With r2SCAN+rVV10, we obtain for thallium monoiodide (No. 227) a total magnetic moment per atom of 0.0 μB per atom.

Calculations on ZnNi$_3$Fe$_2$O$_8$ (No. 8) with r²SCAN yield a total magnetic moment per atom of 0.3 μB per atom.

Calculations on ordered NiSeBr$_{0.5}$Cl$_{0.5}$ (No. 25) with r2SCAN+rVV10 yield a total magnetic moment per atom of 0.0 μB per atom.

Calculations on sodium tetrachlorobismuthate (No. 88) with r2SCAN+rVV10 yield a total magnetic moment per atom of 0.0 μB per atom.

With r2SCAN+U, we obtain for KCaMnO$_4$ (No. 63) (remark: the magnetic order is undecided) a total magnetic moment per atom of 0.0 μB per atom.

With r²SCAN, we obtain for La$_3$Co$_2$N$_4$ (No. 139) a total magnetic moment per atom of 0.0 μB per atom.

With r²SCAN, we obtain for K3FeTe2O9 (P63/mmc) a total magnetic moment per atom of 0.0 μB per atom.

Calculations on KNiBr$_3$ (No. 62) with r2SCAN+rVV10 yield a total magnetic moment per atom of 0.0 μB per atom.

With optB86b-vdW, we obtain for KAuI4 (P21/c) a total magnetic moment per atom of 0.0 μB per atom.

With r²SCAN, we obtain for NaRh$_4$As$_3$ (No. 123) a total magnetic moment per atom of 0.0 μB per atom.

Calculations on Zr$_6$IrPb (No. 200) with r²SCAN yield a total magnetic moment per atom of 0.0 μB per atom.

Calculations on PtSiS (No. 4) with r2SCANh yield a total magnetic moment per atom of 0.0 μB per atom.

With r²SCAN, we obtain for GdCu$_3$O$_6$ (No. 12) (remark: the magnetic order is undecided) a total magnetic moment per atom of 0.7 μB per atom.

With r2SCAN+rVV10, we obtain for Lu$_2$CI$_2$ (No. 72) a total magnetic moment per atom of 0.0 μB per atom.

Calculations on SrMnAsF (No. 129) with r²SCAN yield a total magnetic moment per atom of 0.0 μB per atom.

Calculations on V2F5 (C2/c) with r2SCAN+rVV10 yield a total magnetic moment per atom of 0.7 μB per atom.